Calculated properties

We ran harmonic transition-state theory on rev-vdW-DF2 on BH$_{3}$* → BH$_{2}$* + H* on Ru(0001) precovered with 6.9 Cl/nm² (1.02 nm² surface supercell) (remark: this method missed its lab check on clean surfaces' barriers; the saddle has no imaginary mode on a rigid slab; any barrier to entering the layer is left out; the saddle is mainly another motion than the bond's breaking) and found that its log10 of the reaction probability per collision from the gas (300 °C, if the layer doesn't block it) is 0.0.
When the reaction Ni(CH2CHCH2)(Cp)* → Ni(CH2CHCH2)* + (Cp)* on Al/Ni-terminated NiAl(110) precovered with 12.8 Al per nm² (0.94 nm² cell) is calculated with harmonic transition-state theory on optB88-vdW//rev-vdW-DF2 (remark: the same calculation in rev-vdW-DF2 missed its lab check on clean surfaces' barriers; the barrier may be far too high, as the path may not begin at the reactant's lowest pose; the saddle has no imaginary mode on a rigid slab; DFT didn't follow the whole path), the log10 of the reaction probability per collision from the gas (300 °C) is 0.0.
We ran harmonic transition-state theory on RPBE//rev-vdW-DF2 on the reaction Rh(EtCp)(cod)* → Rh(EtCp)* + cod* on Rh(211) precovered with 7.9 O per nm² (1.78 nm² cell, cod: 1,5-cyclooctadiene) (remark: the layer rearranges into a higher form than its reference, and a lower one may exist; DFT didn't follow the whole path; may be too fast, as any rise to the separated fragments isn't counted) and found that its log10 of the reaction probability per collision from the gas (300 °C, if the layer doesn't block it) is -25.3.
We ran harmonic transition-state theory on r2SCAN+rVV10//rev-vdW-DF2 on the reaction SiH2I2* → SiH2I* + I* on Ni-terminated δ-Ni2Si(100) (axes b < a < c) precovered with 22.9 Ni per nm² (1.05 nm² cell) (remark: the same calculation in rev-vdW-DF2 missed its lab check on clean surfaces' barriers; may include the slab's own magnetism; the saddle is mainly another motion than the bond's breaking; further bonds break past the saddle) and found that its log10 of the reaction probability per collision from the gas (300 °C) is 0.0.
We ran harmonic transition-state theory on rev-vdW-DF2 on the reaction MoO2(acac)2* → MoO2(acac)* + acac* on Mo(110) precovered with 4.6 H per nm² (1.75 nm² cell, acac: acetylacetonate) (remark: this method missed its lab check on clean surfaces' barriers; the barrier may be too high, as the path starts above the reactants' lowest state; only an estimate, as no saddle converged; may be too fast, as any rise to the separated fragments isn't counted; further bonds break past the saddle) and found that its log10 of the reaction probability per collision from the gas (300 °C, if the layer doesn't block it) is 0.0.
We ran harmonic transition-state theory on optB88-vdW//rev-vdW-DF2 on the decomposition of AlCl* to Al* and Cl* on the (110) surface of RhAl, Al/Rh-terminated and precovered with 8.9 O per nm² (1.01 nm² surface supercell) (remark: the same calculation in rev-vdW-DF2 missed its lab check on clean surfaces' barriers; the saddle has no imaginary mode on a rigid slab; the surface itself rearranges; the layer rearranges into a higher form than its reference, and a lower one may exist; may include a further rebuilding of the surface; any barrier to entering the layer is left out) and found that its log10 of the reaction probability per collision from the gas (300 °C, if the layer doesn't block it) is 0.0.
When Si$_{3}$H$_{8}$* dissociation into SiH$_{3}$SiH$_{2}$SiH$_{2}$* and H* on the Si-terminated (112) surface of tetragonal MoSi$_{2}$ with 14.5 preadsorbed F atoms per nm² (1.24 nm² surface supercell) is calculated with harmonic transition-state theory on r2SCAN+rVV10//rev-vdW-DF2 (remark: the same calculation in rev-vdW-DF2 missed its lab check on clean surfaces' barriers; the layer has a lower arrangement that the search missed; the barrier may be far too high, as the path may not begin at the reactant's lowest pose; the surface itself rearranges; counts from the reactant's rearranged layer; the top may be too high, as its layer is in a higher form than the reactant's; may include a further rebuilding of the surface), the log10 of the reaction probability per collision from the gas (300 °C, if the layer doesn't block it) is -14.5.
We ran harmonic transition-state theory on RPBE//rev-vdW-DF2 on the elementary step Ir(CH$_{2}$CHCH$_{2}$)$_{3}$* → Ir(CH$_{2}$CHCH$_{2}$)$_{2}$(CH$_{2}$CCH$_{2}$)* + H* on H-covered Ir(211) with 5.5 preadsorbed H atoms per nm² (1.82 nm² surface supercell) (remark: any barrier to entering the layer is left out; may be too fast, as any rise to the separated fragments isn't counted) and found that its log10 of the reaction probability per collision from the gas (300 °C, if the layer doesn't block it) is -7.6.
We ran harmonic transition-state theory on optB88-vdW//rev-vdW-DF2 on SiH$_{3}$Cl* dissociation into SiH$_{3}$* and Cl* on the Si-terminated (112) surface of tetragonal WSi$_{2}$ with 6.4 preadsorbed Br atoms per nm² (1.24 nm² surface supercell) (remark: the same calculation in rev-vdW-DF2 missed its lab check on clean surfaces' barriers; the layer has a lower arrangement that the search missed; the surface itself rearranges; the layer rearranges into a higher form than its reference, and a lower one may exist) and found that its log10 of the reaction probability per collision from the gas (300 °C, if the layer doesn't block it) is -16.2.
When the reaction AlI3* → AlI2* + I* on Al-terminated Al3Ti(110) precovered with 3.6 N(CH3)2 per nm² (1.4 nm² cell) is calculated with harmonic transition-state theory on rev-vdW-DF2 (remark: this method missed its lab check on clean surfaces' barriers; the barrier may be too high, as the path starts above the reactants' lowest state; the saddle has no imaginary mode on a rigid slab; the layer rearranges into a higher form than its reference, and a lower one may exist; may be too fast, as any rise to the separated fragments isn't counted), the log10 of the reaction probability per collision from the gas (300 °C, if the layer doesn't block it) is -2.4.
When the reaction HI* → H* + I* on Si-terminated NbSi2(10-12) precovered with 7.8 F per nm² (1.53 nm² cell) is calculated with harmonic transition-state theory on RPBE//rev-vdW-DF2 (remark: the layer has a lower arrangement that the search missed; the barrier may be too high, as the path starts above the reactants' lowest state; the surface itself rearranges; counts from the reactant's rearranged layer; the top may be too high, as its layer is in a higher form than the reactant's; any barrier to entering the layer is left out), the log10 of the reaction probability per collision from the gas (300 °C, if the layer doesn't block it) is -10.5.
We ran harmonic transition-state theory on r2SCAN+rVV10//rev-vdW-DF2 on the reaction Cu(iPr-amd)* → Cu* + iPr-amd* on Al-terminated θ-CuAl2(001) precovered with 16.4 H per nm² (1.83 nm² cell, iPr-amd: N,N'-diisopropylacetamidinate) (remark: the same calculation in rev-vdW-DF2 missed its lab check on clean surfaces' barriers; the surface itself rearranges; the layer rearranges into a higher form than its reference, and a lower one may exist; may include a further rebuilding of the surface; the barrier may be far too high, as the top wasn't joined to the reactant; any barrier to entering the layer is left out; no saddle, as the path falls straight to the products; may be too fast, as any rise to the separated fragments isn't counted) and found that its log10 of the reaction probability per collision from the gas (300 °C, if the layer doesn't block it) is 0.0.
We ran harmonic transition-state theory on RPBE//rev-vdW-DF2 on the surface reaction SiH$_{2}$I$_{2}$* → SiHI$_{2}$* + H* on silicon-terminated CoSi$_{2}$(111) precovered with 3.4 acac/nm² (1.49 nm² cell, acac: acetylacetonate) (remark: the layer has a lower arrangement that the search missed; the surface itself rearranges; counts from the reactant's rearranged layer; the top may be too high, as its layer is in a higher form than the reactant's) and found that its log10 of the reaction probability per collision from the gas (300 °C, if the layer doesn't block it) is -24.9.
When the reaction RuO4* → RuO3* + O* on Ru/Si-terminated CsCl-type RuSi(110) precovered with 4.1 N(CH3)2 per nm² (0.97 nm² cell) is calculated with harmonic transition-state theory on optB88-vdW//rev-vdW-DF2 (remark: the same calculation in rev-vdW-DF2 missed its lab check on clean surfaces' barriers; the surface itself rearranges; the layer rearranges into a higher form than its reference, and a lower one may exist; only an estimate, as no saddle converged; may be too fast, as any rise to the separated fragments isn't counted), the log10 of the reaction probability per collision from the gas (300 °C, if the layer doesn't block it) is 0.0.
When the reaction TiCpCl3* → TiCl3* + (Cp)* on Al-terminated γ-TiAl(110) precovered with 3.7 CH3CH(CH2)CH3 per nm² (1.37 nm² surface supercell) is calculated with harmonic transition-state theory on RPBE//rev-vdW-DF2 (remark: the surface itself rearranges; the layer rearranges into a higher form than its reference, and a lower one may exist; may include a further rebuilding of the surface; no saddle, and the path may rise further; may be too fast, as any rise to the separated fragments isn't counted), the log10 of the reaction probability per collision from the gas (300 °C, if the layer doesn't block it) is -40.8.